First-principles data

1. ordered Sn0.125Si0.875 (R3, no. 146): DFT (LDA) mean atomic volume 18.9 Å³/atom
2. GeSb2SeTe3, sheet, -1% uniaxial strain along a shortest lattice vector: DFT-PBEsol mean nearest-neighbour distance 2.906 angstrom, thickness between the outermost atoms 10.67 angstrom, minimum first-shell distance around Te 2.772 angstrom, maximum first-shell bond length around tellurium 3.171 angstrom, in-plane strain perpendicular to the loading direction 0.233 %
3. SnS2 (I-42d, no. 122): PET-OMAD-S+D3(BJ) (machine-learned potential) polycrystalline shear modulus in the Voigt-Reuss-Hill approximation 13.92 GPa, aggregate Young's modulus Y (VRH) 35.04 GPa, structural energy difference relative to the Fd-3m form 152.9 meV atom⁻¹
4. TiSnS2Se2, freestanding sheet, ε_biax = -0.5% in plane: SevenNet-l3i5 (machine-learned potential) strain energy per atom 0.429 meV atom⁻¹, average in-plane stress (tensile positive) -0.357 N/m